Simulation summary

H at the Σ13 (510)[001] symmetric tilt grain boundary in bcc Mo, interstitial, 1.32 solute atoms per nm² by r2SCAN meta-GGA → smallest distance between an hydrogen atom and any molybdenum atom 1.95 Å, Bader charge q_B of the H impurity -0.46 e, extra boundary-normal displacement of the grains compared with the clean boundary (positive = expansion) 0.02 Å